Calculated properties

crystal  space group  theory  result
Yb3GdCu8  P-4m2, No. 115  MACE-MPA-0 (machine-learned potential)  G_Hill 26.63 GPa; isotropic Young's modulus in the Voigt–Reuss–Hill (VRH) scheme 71.07 GPa; max. Γ phonon freq. (computed cell) 211.1 cm⁻¹; Poisson's ratio (Hill) 0.334; isotropic aggregate VP 3.316 km/s; transverse wave speed cT in a polycrystalline solid 1.655 km/s
LiRhS2  P-3m1, No. 164  HSE12s  G_Hill 43.44 GPa; isotropic Young's modulus in the Voigt–Reuss–Hill (VRH) scheme 110.2 GPa; elastic constant C11 192.2 GPa; elastic constant C12 60.99 GPa; elastic constant C13 40.38 GPa; elastic constant C33 95.36 GPa